First-principles data

When SnRuBa2O6 (P4/mmm) (under uniaxial strain of -2% in the [100] direction) is calculated with revTPSS, the electronic density of states near the Fermi level (within about 0.2 eV) is 0.257 states/eV per atom, the degree of spin polarisation around EF is -77.63 % and the largest single-site spin moment (m_max) is 1.452 Bohr magnetons.